Simulation summary

## amorphous Ga-Zn-O with Ga:Zn = 5:1, O atom (bonded to 3 Ga; 2.43 Å from the defect) at an O vacancy holding two H (charge 0; as two H on metals; the missing O was bonded to 3 Ga; nearest metals Ga at 1.7 Å, Ga at 1.9 Å, Ga at 2.3 Å, Ga at 3.3 Å and Ga at 3.4 Å)
HSE06 on r2SCAN geometries results
remark: such values missed their lab check; a learned potential made the glass
quadrupole coupling C_Q of ¹⁷O: 6.51 MHz